First-principles data

Calculations on ordered HgSe₀.₅Te₀.₅ [P3m1, no. 156] with revTPSS yield a mean atomic volume of 32.8 Å³/atom.

Calculations on an isolated sheet of CuI (copper(I) iodide) with DFT-LDA yield a frequency of the lowest Γ-point optical mode (negative values denote imaginary frequencies) of 36.62 1/cm.

With PET-OMat-S (machine-learned potential), we obtain for HfTa₂Mo₃C₆ [Pm, no. 6] an enthalpy of formation of -0.35 eV per atom.

Calculations on β-quartz GeO2 [P6222] with r2SCAN meta-GGA (remark: doubtful) yield a directionally averaged hole effective mass (harmonic mean) of 3.521 m0.

With MACE-MPA-0+D3(BJ) (machine-learned potential), we obtain for ordered GaP₀.₅As₀.₅ [P3m1, no. 156] (biaxially strained by +0.8% in the (0001) plane) a total energy per atom referenced to zero strain of 1.465 meV/atom and an avg. in-plane stress (+ = tension) of 1.344 GPa.

Calculations on Cd₅HgS₆ [P3m1, no. 156] with DFT-LDA yield an enthalpy of formation of -0.60 eV per atom.

Calculations on PdNi [P-3m1, no. 164] with DFT (PBE) yield an a-axis length of 2.693 angstrom, a unit-cell parameter c of 8.522 angstrom, a crystal density of 10.24 g/cc and a mean distance to the closest neighbouring atom of 2.535 angstrom.

Calculations on W [Im-3m] with DFT (PBE) yield a crystal density of 18.90 g/cc, a mean distance to the closest neighbouring atom of 2.758 angstrom, an a-axis length of 3.185 angstrom and an average W-site bond length (8 nearest neighbors) of 2.758 angstrom. Experimentally, W (Im-3m) has a density of 19.3 g/cm³ (bulk) and a = 3.16 Å (bcc, pyrolytic deposit).

Calculations on MgCd₂Zn₃O₆ [Cm, no. 8] (uniaxial [001] strain of +1.5%) with DFT (PBEsol) yield an a-axis length of 12.29 angstrom, a b-axis lattice constant of 3.321 angstrom, a unit-cell parameter c of 8.104 angstrom, a crystal density of 5.648 g/cc, a mean distance to the closest neighbouring atom of 2.006 angstrom and a minimum first-shell distance around Cd of 2.159 angstrom.

With PET-OMat-S (machine-learned potential), we obtain for V2N [P-3m1] a frequency of the lowest Γ-point optical mode (negative values denote imaginary frequencies) of 198.7 1/cm.

Calculations on HfSiO₄ (hafnium silicate) [C2, no. 5] with MACE-MPA-0 (machine-learned potential) yield an enthalpy of formation of -3.15 eV per atom. As measured, HfSiO4 (hafnon (zircon structure), I41/amd) has a formation enthalpy of -2050.6 kJ/mol (298 K, drop solution calorimetry).

With revPBE, we obtain for NbSi₆C₇ [R3m, no. 160] (biaxially strained by +2% in the (0001) plane) a D(E) averaged from about 0.4 eV below to about 0.4 eV above EF of 0.169 states/eV per atom.

Calculations on GaSb₃SeTe₅ [Imm2, no. 44] (uniaxial [010] strain of +1%) with DFT (PBEsol) (remark: doubtful) yield a D(E) averaged from about 0.2 eV below to about 0.2 eV above EF of 0.470 states/eV per atom.

With DFT (PBEsol), we obtain for ordered Ga₀.₇₅Al₀.₂₅As [P-4m2, no. 115] (biaxially strained by -1% in the (001) plane) an out-of-plane strain normal to (001) of 0.951 %.

With vdW-DF-C09, we obtain for AgO₄I [I-42m, no. 121] (biaxially strained by +1% in the (001) plane) a frequency of the lowest Γ-point optical mode (negative values denote imaginary frequencies) of 76.24 1/cm.

With DFT-LDA, we obtain for CoGeH₃ [Cmcm, no. 63] (in the CoSnH₃ lattice) (remark: doubtful) a net spin moment of 0.00 μB per atom.

With DFT-LDA, we obtain for Hf₂WNbO₈ [Cmmm, no. 65] a D(E) averaged from about 0.4 eV below to about 0.4 eV above EF of 0.513 states/eV per atom.

Calculations on GaAl₂AsSb₂ [Imm2, no. 44] with DFT (PBEsol) yield a polycrystalline P-wave velocity of 4.703 km/s, a transverse sound velocity vt of the polycrystalline aggregate of 2.656 km/s and a ΘD (elastic) of 293.5 K.

Calculations on Fe2PBr [R-3m] (at 9 GPa) with revTPSS (remark: doubtful) yield a D(E) averaged from about 0.2 eV below to about 0.2 eV above EF of 0.268 states/eV per atom and a spin polarisation near the Fermi level of -42.26 %.

With optB88-vdW, we obtain for ZrRuN₂ [R-3m, no. 166] (uniaxial [11-20] strain of -3%) a total energy per atom referenced to zero strain of 13.68 meV/atom and a σ_uniaxial (tensile > 0) of -13.43 GPa.

With DFT (PBEsol), we obtain for rocksalt hafnium carbide a mean atomic volume of 12.2 Å³/atom.

With r2SCAN meta-GGA, we obtain for Ce₃Tl [Pm-3m, no. 221] (biaxially strained by +1% in the (001) plane) (remark: doubtful) a total energy per atom referenced to zero strain of 0.512 meV/atom and an avg. in-plane stress (+ = tension) of 0.695 GPa.

With WC, we obtain for a sheet of BiSbI6 a calculated energy gap of 2.34 eV.

With rigid-ion Morse (force field), we obtain for ordered Zr₀.₆Ti₀.₄O₂ [I4/mmm, no. 139] (under an applied pressure of 1.5 GPa) a mean atomic volume of 10.6 Å³/atom.

Calculations on TiMo2ReS8 [Imm2] (+1% uniaxial strain along [100], other dimensions held) with PBE+D3(BJ) yield a D(E) averaged from about 0.4 eV below to about 0.4 eV above EF of 0.185 states/eV per atom, a total energy per atom referenced to zero strain of 0.994 meV/atom and a σ_uniaxial (tensile > 0) of 2.109 GPa.

With PBE+D3(BJ), we obtain for SnVS₂Se₂ [P-6m2, no. 187] a D(E) averaged from about 0.2 eV below to about 0.2 eV above EF of 0.273 states/eV per atom, a spin polarisation near the Fermi level of -46.00 % and a largest atomic spin magnetic moment of 0.909 μ_B.

Calculations on CdZn₅O₆ [Cm, no. 8] ((100) plane strained biaxially by +2.4%, remaining dimensions unchanged) with revPBE yield a total energy per atom referenced to zero strain of 12.93 meV/atom and an avg. in-plane stress (+ = tension) of 6.319 GPa.

Calculations on a sheet of CoBrCl with r2SCAN meta-GGA (remark: without LO-TO splitting) yield a top zone-centre optical mode of 249 1/cm.

Calculations on Ca₂AsCl [P3m1, no. 156] with PET-MAD-S 1.6 (machine-learned potential) yield a mean atomic volume of 29.9 Å³/atom.

With DFT (PBEsol), we obtain for TiTaAl6 [C2/m] (-2% biaxial strain in the (001) plane) an a-axis length of 9.179 angstrom, a b-axis lattice constant of 3.740 angstrom, a unit-cell parameter c of 7.704 angstrom, a crystal density of 5.353 g/cc, a mean distance to the closest neighbouring atom of 2.679 angstrom and a minimum first-shell distance around Ti of 2.666 angstrom.

Calculations on SnSi₂Ge₃ [P3m1, no. 156] (biaxially strained by -0.8% in the (11-20) plane) with GFN1-xTB (tight binding) yield a mean atomic volume of 24.4 Å³/atom.

Calculations on CdSnO2 [P4/nmm] with optB88-vdW yield a CBM effective mass of 0.59 m0.